Task: estimate the r2SCAN+rVV10 result for Te<sub>3</sub>Se in P3<sub>1</sub>21.
Answer: G 15 GPa and elastic modulus (E) 37 GPa